First-principles data

Formula, System, Theory, Remark, Result
β-gallia, "pair made of the O vacancy and a Ca-on-Ga substitution (V_O–Ca_Ga), mean bond lengths 1.84 Å to the 4 O neighbours of the Ga site and 1.91 Å to the 3 Ga neighbours of the O site, net magnetization 2 μB at charge +3 and 1 μB at charge +2", r2SCAN meta-GGA, "one charge would lose its carrier to a band; the host also self-traps holes; from an extrapolated curve; such barriers missed their lab check, and real ones can be far lower", "classical barrier to hole trapping by the defect in charge state +2, from configuration-coordinate curves 0.46 eV; hole capture barrier from Marcus theory (initial charge state +2) 0.44 eV"
gallium(III) arsenide, "Mo-on-Ga substitution (Mo_Ga), net spin moment: 2 μB for charge +1, 1 μB for charge 0", DD-r2SCAN, "the spin is unsure; such barriers missed their lab check, and real ones can be far lower", "classical activation energy for electron capture at charge +1, from the CC diagram 0.52 eV; non-radiative electron-capture barrier by Marcus theory, starting from charge state +1 0.55 eV; hole capture barrier from Marcus theory (initial charge state 0) 2.30 eV"